compound & space group & system & method & surface energy [J/m2] \\
\hline
HfAuGa & P-6m2 & (10-13) surface & DFT (r2SCAN) & 1.7 \\
Tl$_4$SI$_2$(120) & Pbam, #55 & - & r²SCAN+rVV10 & 0.2 \\